Simulation summary

Within r2SCAN, Rb3Sb2Cl9 (space group P321, No. 150) (remark: doubtful: it includes the strain energy of another functional's geometry) is found to have an enthalpy of formation of -1.58 eV atom⁻¹.
NiAgCu2 (space group I-4m2) was studied in PBEsol, where its mean atomic volume equals 12.4 Å3/atom.
Within r2SCAN, CSi3 (space group P3m1) is found to have an electronic DOS in a window of about ±0.2 eV centered on the Fermi energy of 0.122 states/eV per atom.
Within RPBE, a 2D slab of CrSiTe3 is found to have a calculated bandgap energy of 0.60 eV.